Computed values

PBEsol predicts that YSc2InN4 (No. 123) has a bulk modulus B0 of 189 GPa.
HSE06 predicts that Ag2LiAsTeSe3 (P1) has an average volume per atom of 26.5 Å3/atom.